DFT results

- Mg-doped Σ5 (001) twist grain boundary in fcc Ir, one impurity atom per 0.74 nm²: r2SCAN (remark: not checked against measurements) free-surface segregation energy from a substitutional site in bulk Ir (negative if bound) (solute left where the cleavage finds it) -0.91 eV